Computed values

amorphous Al₂O₃ surface with an OH density of 7.2 nm⁻², tricarbonyl(cycloheptatriene)molybdenum adsorbed on a full inhibitor layer of acetylacetone (enol) (bound by Hacac + OH* → C5H7O2* + H2O; 3.6 per nm²), less one molecule per cell,, lateral cell area: 1.11 nm² / ωB97M-V//r2SCAN+rVV10 (remark: not checked against measurements; one patch of a glass that a learned potential made; the slab has a lower form) / non-dissociative adsorption energy (negative if bound): -0.80 eV